an O vacancy holding one H in amorphous In-Si oxide (In:Si = 14:1), Fermi level at the conduction band minimum, against ½O2 and ½H2
functional: HSE06
remark: a learned potential made the glass; not checked against measurements
formation energy standard deviation among defect sites, charge +1: 0.49 eV

gaseous Pt(NH2)(acac), name: (acetylacetonato)(amido)platinum
functional: r2SCAN-D4//ωB97X-D3(BJ)
remark: not checked against measurements
vertical ionization potential: 7.66 eV
ionization energy (adiabatic): 7.35 eV
EA_v: 0.28 eV
electron affinity (adiabatic): 0.92 eV
vertical photodetachment energy of the anion: 1.88 eV